Calculated properties

When Li2EuSn in Fm-3m is calculated with r²SCAN, the shear modulus is 28 GPa and the Young's modulus is 67 GPa.
When Hf3B4As in P-6m2, No. 187 is calculated with r²SCAN, the shear modulus is 144 GPa and the Young's modulus is 354 GPa.
We ran r²SCAN+rVV10 on HP-potassium triborate and found that its shear modulus is 56 GPa and its Young's modulus is 133 GPa.
When sodium superoxide in Immm, No. 71 is calculated with r²SCAN+rVV10, the shear modulus is 12.9 GPa and the Young's modulus is 34.9 GPa.
We ran r²SCAN+rVV10 on Cs2Mn3Te4 in Ibam and found that its shear modulus is 13 GPa and its Young's modulus is 33 GPa.
We ran r²SCAN+U on Ba2VSi2O7I in P4bm and found that its shear modulus is 50 GPa and its Young's modulus is 128 GPa.
When TaRbOF4 in C2, No. 5 is calculated with r²SCAN+rVV10, the shear modulus is 22 GPa and the Young's modulus is 54.3 GPa.
When ZnLiSbO4 in Imma, No. 74 is calculated with r²SCAN+rVV10, the shear modulus is 58 GPa and the Young's modulus is 153 GPa.
We ran r²SCAN+U on iron(III) niobate in C2/m, No. 12 and found that its shear modulus is 61.4 GPa and its Young's modulus is 165 GPa.
We ran PBE on boron nitride in F-43m, No. 216 and found that its shear modulus is 380.8 GPa and its Young's modulus is 852 GPa. In experiments on it, the shear modulus is 405 GPa (cubic (c-BN)) and the Young's modulus is 890 GPa (cubic).
When AuCe4N4Br3 in Amm2, No. 38 is calculated with r²SCAN, the shear modulus is 28 GPa and the Young's modulus is 70 GPa.
When yttrium indium oxide (Y4In2O) in I4/mmm, No. 139 is calculated with r²SCAN, the shear modulus is 44.4 GPa and the Young's modulus is 110 GPa.
We ran r²SCAN on calcium gadolinium thallium nitride (CaGd2TlN) in P4/mmm, No. 123 and found that its shear modulus is 60.2 GPa and its Young's modulus is 143 GPa.
We ran PBE on Pr2Mo2Si4C in Cmmm and found that its shear modulus is 73.5 GPa and its Young's modulus is 187 GPa.
We ran PBE on Al3VO6 in R-3 and found that its shear modulus is 132 GPa and its Young's modulus is 331 GPa.
We ran PBE on YScSeS in P63mc and found that its shear modulus is 51 GPa and its Young's modulus is 127 GPa.
When Zr2Rh in I4/mcm is calculated with r²SCAN, the shear modulus is 9 GPa and the Young's modulus is 25 GPa.
We ran r²SCAN on YRu2Si2 in I4/mmm and found that its shear modulus is 88 GPa and its Young's modulus is 223 GPa.
We ran r²SCAN on Co3InSnS2 in R-3m and found that its shear modulus is 72 GPa and its Young's modulus is 178 GPa.
When beta-divanadium nitride is calculated with r²SCAN, the shear modulus is 150.8 GPa and the Young's modulus is 385 GPa.
We ran r²SCAN+U on tetragonal spinel V2CoO4 and found that its shear modulus is 68 GPa and its Young's modulus is 182 GPa.
When scandium carbide (ScC6) in R-3m, No. 166 is calculated with r²SCAN, the shear modulus is 141 GPa and the Young's modulus is 349 GPa.
When the La-Ni-Zn compound La2Ni2Zn in Immm, No. 71 is calculated with r²SCAN, the shear modulus is 19 GPa and the Young's modulus is 53 GPa.
We ran r²SCAN on europium rhodium germanide (EuRhGe) in I4_1md, No. 109 and found that its shear modulus is 17.1 GPa and its Young's modulus is 48.2 GPa.
We ran r²SCAN+rVV10 on CdAs2O6 in P-31m and found that its shear modulus is 72 GPa and its Young's modulus is 188 GPa.
We ran r²SCAN on the Ta-Zn compound TaZn3 in Pm-3m, No. 221 and found that its shear modulus is 83 GPa and its Young's modulus is 210 GPa.
When tantalum molybdenum carbide (TaMoC) in Pca2_1, No. 29 is calculated with r²SCAN, the shear modulus is 156 GPa and the Young's modulus is 397 GPa.
We ran r²SCAN on double perovskite ReBa2NaO6 and found that its shear modulus is 53.4 GPa and its Young's modulus is 135 GPa.
When gadolinium rhenium silicide (GdRe2Si2) in I4/mmm, No. 139 is calculated with r²SCAN, the shear modulus is 42 GPa and the Young's modulus is 117 GPa.
We ran PBE on scandium beryllium carbide (ScBeC) in P6_3/mmc, No. 194 and found that its shear modulus is 158 GPa and its Young's modulus is 360 GPa.
We ran r²SCAN on V2CoB2 in Immm and found that its shear modulus is 202.1 GPa and its Young's modulus is 492 GPa.
We ran r²SCAN on Sr2MgIrO6 in I4/m and found that its shear modulus is 55 GPa and its Young's modulus is 147 GPa.